{"formula": "the first transition state in the aqueous cleavage of the Hf-O bond of Hf(OSiH3)2(OH)-OSiH3 (a cluster model of a silicate of Hf) by HF2⁻", "case": "3 further explicit waters, etchant at 1 mol/L, a path on which the metal first binds the new group; at this point: Hf-F forms", "xc": "B3LYP-D4/C-PCM", "Hf–O distance to the leaving group [Å]": 2.022, "unsigned wavenumber of the imaginary mode [cm⁻¹]": 135, "incipient Hf–F bond length [Å]": 2.789, "∠(incoming group···central atom–leaving group) [°]": 135}
{"formula": "α-cristobalite SiO2(101) with 4.9 single silanols per nm²", "case": "reaction Zr-O-H* + LaCp3 → Zr-O-La(C5H5)2* + CpH (next cycle's ligand exchange; following O-H* + ZrCl4 → O-ZrCl3* + HCl and then O-ZrCl3* + H2O → O-ZrCl2(OH)* + HCl and then O-ZrCl2(OH)* + H2O → O-ZrCl(OH)2* + HCl and then O-ZrCl(OH)2* + H2O → O-Zr(OH)3* + HCl; the grafted Zr is bonded to one O and one OH of the surface), 1.63 nm² cell", "xc": "rev-vdW-DF2//r²SCAN+rVV10", "remark": "not checked against measurements", "adsorption energy prior to reaction (negative values indicate binding) [eV]": -1.32, "ΔE_rxn (separated reactants → separated products) [eV]": -0.53, "ΔE_rxn (separated reactants → separated products, best site found) [eV]": -0.83, "reaction energy from isolated reactants to adsorbed products (before desorption) [eV]": -1.32, "energy of desorption of the volatile reaction product [eV]": 0.79}
{"formula": "the aqueous cleavage of the Si-O bond of Si(OH)2-O in the ring Si(OH)2O(SiH2O)3 (a cluster model of SiO2) by HF", "case": "3 further explicit waters, etchant at 1 mol/L, associative path", "xc": "LC-ωPBE-D3(BJ)/SMD//B3LYP-D4", "remark": "this method missed its lab check", "log₁₀(k_TST/s⁻¹) per bond (25 °C, [etchant] = 1 M)": 2.3}
{"formula": "amorphous Si2N2O with 1.7 NH2, 3.4 OH and 3.4 NH per nm²", "case": "etch step (*N)(*O)2Si(NH2) + H2O(g) → (*O)2Si(NH2)(OH) + *NH (H2O breaking the Si-N back bond), at the Si that starts bonded to O at 1.63, O at 1.64, N at 1.71 and N at 1.72 Å, whose 1.72 Å bond breaks, 1.18 nm² cell", "xc": "RPBE//r²SCAN+rVV10", "remark": "not checked against measurements; one patch of a glass that a learned potential made; one site of one small amorphous model; the surface is metastable, as it has a lower form", "pre-reaction adsorption energy (negative = favorable) [eV]": -0.30, "reaction energy E_rxn of product formation at the best site located, referenced to infinitely separated reactants [eV]": 0.73}
{"formula": "a-InZnO (In:Zn = 1:2)", "case": "In atom (bonded to 5 O at 2.06 to 2.53 Å), non-defective cell, melt-quench realization 7", "xc": "LAK on r²SCAN geometries", "remark": "such values missed their lab check, which had only other elements; a learned potential made the glass; the sign means little, as η is near 1", "C_Q (e²qQ/h) of ¹¹⁵In [MHz]": -201}
{"formula": "wurtzite GaN", "case": "Cd–Fe complex (Cd_Ga–Fe_Ga), charge 0, spin 2, about C1 symmetry, nucleus: Ga with 4 N at 1.93 to 1.99 Å, 3.17 Å from the atom with the most spin", "xc": "PBEsol on HSE06 geometries", "e²qQ/h for ⁶⁹Ga [MHz]": 13.3, "∫(ρ↑ − ρ↓) dV over the atom's Voronoi cell [electrons]": 0.007}
{"formula": "Na2Si2O5 glass", "case": "reaction Na-O + H2 → Na-H + H-O of one molecule with one Na-O bond, at one typical 2.23 Å bond of the attacked NaO5 unit, leaving-group O attached to 1 Si and 3 Na, its other bonds at 97°, 97° and 134° to this one", "xc": "rev-vdW-DF2 on r²SCAN+rVV10 geometries", "remark": "not checked against measurements; a learned potential made the glass; the search is unsure in glasses with a metal", "energy of the pre-reaction complex relative to the gas-phase molecule and the bare glass [eV]": -0.08}
{"formula": "gas-phase pre-insertion complex of IrCl3 and SiF2 leading to Ir(SiClF2)Cl2", "case": "triplet state", "xc": "r²SCAN-D4//ωB97X-D3(BJ)", "remark": "not checked against measurements; strong spin-orbit coupling is left out", "enthalpy at 298 K with respect to the infinitely separated reactants [kJ mol⁻¹]": -215.4}
{"formula": "reaction Ir(MeCp)(cod)* → Ir(cod)* + (MeCp)* on Ir(111) precovered with 3.7 NH per nm²", "case": "1.61 nm² cell, cod: 1,5-cyclooctadiene", "xc": "optB88-vdW//rev-vdW-DF2", "remark": "the same calculation in rev-vdW-DF2 missed its lab check on clean surfaces' barriers; the layer has a lower arrangement that the search missed; the barrier may be too high, as the path starts above the reactants' lowest state; the search may have missed a lower arrangement of the layer; the saddle is mainly another motion than the bond's breaking; it binds differently on the clean surface; the clean surface's value is doubtful", "ΔETS relative to the clean surface (gas-phase reference for both) [eV]": 0.77}
{"formula": "hydrogen interstitial defect in a-In-Ti-O, In/Ti = 5/1", "case": "mean value over the sites", "xc": "r2SCAN meta-GGA", "remark": "a learned potential made the glass; not checked against measurements; some of its traps are shallow in r2SCAN, and may ionise in a larger cell", "ΔE(hydride → OH beside 2 trapped e⁻, q = -1) [eV]": -0.60}
{"formula": "a-GaZnO (Ga:Zn = 1:2)", "case": "O atom (bonded to 1 Ga and 3 Zn; to 2 Ga and 2 Zn without the defect; 2.85 Å from the defect) at an O vacancy (charge +2; the missing O was bonded to 3 Zn; nearest metals Zn at 2.1 Å, Zn at 2.7 Å, Zn at 2.7 Å, Ga at 3.2 Å and Zn at 3.3 Å)", "xc": "r2SCAN meta-GGA", "remark": "such values missed their lab check; a learned potential made the glass; includes a lasting rearrangement of the glass", "¹⁷O quadrupolar coupling constant C_Q [MHz]": 2.17, "electric-field-gradient (EFG) asymmetry η": 0.86}
{"formula": "Al3Pd2", "sg": "No. 164", "case": "D5₁₃ structure, uniaxial tension along [10-10], all other stress components relaxed", "xc": "DFT (PBEsol)", "true tensile stress σ at ε = 15% [GPa]": 14.2, "true tensile stress σ at ε = 17.5% [GPa]": 14.5, "true tensile stress σ at ε = 20% [GPa]": 14.4, "true tensile stress σ at ε = 22.5% [GPa]": 14.3, "true tensile stress σ at ε = 25% [GPa]": 13.9}
{"formula": "(0001) surface of β-Si3N4 bearing 6.0 NH2 and 6.0 NH per square nanometer", "case": "band of the antisymmetric N-H stretch of weakly hydrogen-bonded NH2 bonded to Si (one mode per cell) at the reacting site after the step N-H* + Si(nPr)(OMe)3 → N-Si(nPr)(OMe)2* + MeOH, cell area 1.5 nm²", "xc": "DFT (PBEsol)", "remark": "the product may have lower forms", "average length of the bonds undergoing the stretching vibration [Å]": 1.022}
{"formula": "amorphous In-Ga oxide (In:Ga = 2:1)", "case": "O atom (bonded to 4 In at 2.12 to 2.38 Å), defect-free, quenched sample 3", "xc": "LAK on r²SCAN geometries", "remark": "such values missed their lab check; a learned potential made the glass", "¹⁷O quadrupolar coupling constant C_Q [MHz]": 1.90}
{"formula": "wurtzite AlN", "sg": "P63mc", "case": "Ta on Al's site, charge +1, 1 unpaired electron", "xc": "DFT (PBEsol)", "remark": "from a small supercell, whose images affect the defect strongly", "tantalum–nitrogen distance for the 2 closest nitrogen neighbors [Å]": 1.96, "d(Ta–N) for the 3rd nearest N atom [Å]": 2.02, "Ta–N distance (4th nearest N atom) [Å]": 2.07}
{"formula": "cleavage of the ring–SiH2 bond in cyclo[C(CH3)(SiH2)CHCHCHCH]*, giving (MeCp)* and SiH2*, on the (021) face of ZrSi2 terminated by Si (axes c < a < b)", "xc": "harmonic transition-state theory on r²SCAN+rVV10//rev-vdW-DF2", "remark": "the same calculation in rev-vdW-DF2 missed its lab check on barriers", "log10 of the forward rate constant in s⁻¹ at 200 °C": 5.5, "log10 of the forward rate constant in s⁻¹ at 300 °C": 6.9, "log10 of the forward rate constant in s⁻¹ at 400 °C": 8.0, "lg(k_rev/s⁻¹) at 300 °C, site-normalised, unit coverages": 1.9}